Task: estimate the r2SCAN-L result for Nb substituting for Ta in Ba3LaTa2O9 in P-3m1 (1 in 6) (remark: doubtful: it includes the strain energy of another functional's geometry).
Answer: substitution energy 0.24 eV

Q: What does DFT (PBEsol) give for bromine on a lattice site (BrSe) in Se (selenium) in #221 (1 in 32)?
A: The substitution energy is -0.02 eV.

Q: What does r2SCAN+D3(BJ)-ATM give for substitutional sulfur on the antimony site (SSb) in Ga4GeSb2Se in #121 (1 in 10) (remark: doubtful)?
A: The substitution energy is -0.55 eV.

Task: estimate the r2SCAN meta-GGA result for Rh substituting for Co (site 1 of 2) in Sr2Co2O5 in Cm (1 in 8) (remark: doubtful).
Answer: substitution energy 0.71 eV

Q: What does r2SCAN meta-GGA give for substitutional silver on the chromium site (AgCr) in A15 trichromium silicide (1 in 24)?
A: The substitution energy is 3.49 eV.

Task: estimate the HSE06 hybrid DFT result for substitutional lead on the tin site (PbSn) in Ta6CoSn2 in #157 (1 in 6) (remark: doubtful: it includes the strain energy of another functional's geometry).
Answer: substitution energy 1.18 eV

Task: estimate the r2SCAN meta-GGA result for substitutional tin on the silicon site (SnSi) in Fe4IrCoSi2 in #115 (1 in 8) (remark: doubtful: it includes the strain energy of another functional's geometry).
Answer: substitution energy 1.91 eV

Task: estimate the BEEF-vdW result for Be substituting for Si (site 2 of 2) in FeSi2 in Cmce (1 in 16) (remark: doubtful: it includes the strain energy of another functional's geometry).
Answer: substitution energy 1.27 eV

Q: What does PET-OMat-S (machine-learned potential) give for substitutional cesium on the potassium site (CsK) (next to 6 Bi and 8 K) in K5AuBi2 in #166 (1 in 20)?
A: The substitution energy is 0.04 eV.

Task: estimate the HSE06 hybrid DFT result for Pb substituting for In in AuIn in P63/mmc (1 in 16) (remark: doubtful).
Answer: substitution energy 0.34 eV

Q: What does SevenNet-0 (machine-learned potential) give for substitutional iron on the cobalt site (FeCo) (14-fold site) in Co5Al6 in #12 (1 in 15)?
A: The substitution energy is 0.26 eV.

Q: What does HSE06 hybrid DFT give for Y substituting for Ca (next to 4 Ca and 12 Pd) in BaCa3Pd8 in P3m1 (1 in 9) (remark: doubtful: it includes the strain energy of another functional's geometry)?
A: The substitution energy is -0.45 eV.